DFT results

* OP3S4Sc8 [R-3m]: DFT (r2SCAN) electronic DOS at the Fermi energy 0.38 per eV per atom
* CNbSnTi [P63mc]: DFT (r2SCAN) electronic DOS at the Fermi energy 0.60 per eV per atom
* F11Hf2Sr [Ibam]: DFT (r2SCAN) electronic DOS at the Fermi energy 0.77 per eV per atom
* I6Tl5 [C2/m]: r²SCAN+rVV10 electronic DOS at the Fermi energy 0.51 per eV per atom
* Hf2InMn2 [Cmmm]: DFT (r2SCAN) electronic DOS at the Fermi energy 0.69 per eV per atom
* BaNiS3Zr [Cmcm]: DFT (r2SCAN) electronic DOS at the Fermi energy 0.13 per eV per atom
* La3S3Se [R-3]: r²SCAN+rVV10 electronic DOS at the Fermi energy 0.43 per eV per atom
* Ga3Nb12Zn [Pmmm]: DFT (r2SCAN) electronic DOS at the Fermi energy 1.30 per eV per atom
* Ba3Zn2Ga3 [Cmcm]: DFT (r2SCAN) electronic DOS at the Fermi energy 0.56 per eV per atom
* Tb4RhCd [F-43m]: DFT (r2SCAN) electronic DOS at the Fermi energy 0.70 per eV per atom
* Co8Fe3Ga4Sc [R-3m]: DFT (r2SCAN) electronic DOS at the Fermi energy 0.42 per eV per atom
* As4Hf3Ni4 [Pm]: DFT (r2SCAN) electronic DOS at the Fermi energy 0.14 per eV per atom
* Bi5In [Cmmm]: r²SCAN+rVV10 electronic DOS at the Fermi energy 0.58 per eV per atom
* Hf4In3N3Sc2 [C2/c]: DFT (r2SCAN) electronic DOS at the Fermi energy 0.26 per eV per atom
* As4CoNi2 [C2/m]: DFT (r2SCAN) electronic DOS at the Fermi energy 0.39 per eV per atom
* FeNi2Pd8 [C2/m]: DFT (r2SCAN) electronic DOS at the Fermi energy 0.75 per eV per atom